Calculated properties

We ran the Bethe-Salpeter equation for an X-ray absorption spectrum (on r2SCAN's bands) on NOF3 [Cc] and found that its BSE-calculated cross-section σ at the first peak of the fluorine K-edge NEXAFS spectrum is 4.45 Mb.